Computed values

nitrided SiO2 on the polar faces of 4H-SiC, C atom (bonded to 2 H at 1.09 to 1.10 Å and 2 Si at 1.91 to 1.97 Å; bonded to the added H; 1.3 Å into the amorphous SiO2 from the interface at the Si face (0001) of 4H-SiC) at interstitial H (charge -1; 1.5 Å into the amorphous SiO2 from the interface at the Si face (0001) of 4H-SiC) in a stack by HSE06 (remark: one small model of the interface; includes a wider rearrangement of the stack; atoms move off their sites) -> ground-state IAO charge of C -0.91 e